When ScZn3GaO6 (R3m) is calculated with r2SCAN+D3(BJ)-ATM, the volume is 11.4 Å³/atom.